Simulation summary

Within r2SCAN meta-GGA, a Ga atom (neighbours O at 1.79, 1.82, 1.85 and 1.94 Å; nearest metal Ga at 3.01 Å; 2.51 Å from the defect) at interstitial H (charge +1; as a hydroxyl; nearest metals Zn at 2.5 Å, Ga at 2.5 Å, Zn at 2.5 Å, Ga at 2.7 Å and Zn at 3.0 Å) in low-density a-InGaZnO4 (ρ = 5.53 g/cm³) (remark: not checked against measurements; a learned potential made the glass; without the cell's charged background, about 0.2 eV higher per unit of positive charge; with the core hole its sign may differ) is found to have an initial-state Ga 1s binding-energy shift (relative to its element's mean in the defect-free film) of 0.41 eV and an initial-state Ga 1s binding-energy shift (relative to the same atom without the defect) of 0.66 eV.